Q: What does PBE give for the (1 1 0) face of rock-salt LuS (film 5.6 angstroms in thickness) (remark: doubtful: it includes the strain energy of another functional's geometry)?
A: The surface energy is 1.1 J/m2.

Q: What does EAM (force field) give for the (100) surface of Co3NiCu2 (C2/m) (6.2 Å film)?
A: The surface energy is 1.8 J/m2.

Task: estimate the PBEsol result for the (0 1 0) face of ordered CdS0.5Se0.25Te0.25 (Cm, #8) (film 4.3 angstroms in thickness).
Answer: surface energy 0.3 J/m2

Q: What does MACE-MPA-0 (machine-learned potential) give for the (11-20) face of intermetallic CoPd (P-6m2, #187) (film 5.3 angstroms in thickness)?
A: The surface energy is 1.6 J/m2.